Computed values

r²SCAN run on Pd2AuAl (P4/mmm) finished: density of states within about 0.4 eV of the Fermi energy = 0.300 states/eV per atom
GGA-PBEsol run on Sr2Ag3AlSn4 (P-4m2), neutral Al-on-Sn antisite (site 3 of 3), 30-atom cell finished: density of states within about 0.4 eV of the Fermi energy = 0.302 states/eV per atom
r²SCAN+SOC run on ZnPd₂V (P4/mmm, No. 123) finished: density of states within about 0.4 eV of the Fermi energy = 0.648 states/eV per atom
r²SCAN+D3(BJ) run on Nb₂ZrSnS₈ (P2/m, No. 10), neutral tin antisite on the niobium site (Sn_Nb) (site 2 of 2), 24-atom cell finished: density of states within about 0.4 eV of the Fermi energy = 0.370 states/eV per atom
r²SCAN+SOC run on Sn₂Ti (Fddd, No. 70), neutral titanium vacancy defect (v_Ti), 36-atom cell finished: density of states within about 0.4 eV of the Fermi energy = 0.670 states/eV per atom
DFT-LDA run on Sn₃Si₃CGe₅ (Cm, No. 8) finished: density of states within about 0.4 eV of the Fermi energy = 0.058 states/eV per atom
r²SCAN+rVV10 run on cubic perovskite strontium ferrate(IV), cobalt dopant on an iron site (Co_Fe), 1 in 8 (remark: doubtful: the run may have ended in a false, metastable or unconverged electronic or spin state) finished: density of states within about 0.4 eV of the Fermi energy = 0.206 states/eV per atom, spin polarization ratio near the Fermi energy = -24.38 %, M_tot per cell = 27.8 μB, largest local spin magnetic moment μ_spin = 3.270 μB
r²SCAN+rVV10 run on WTaSe₃Te (Imm2, No. 44) finished: density of states within about 0.4 eV of the Fermi energy = 0.427 states/eV per atom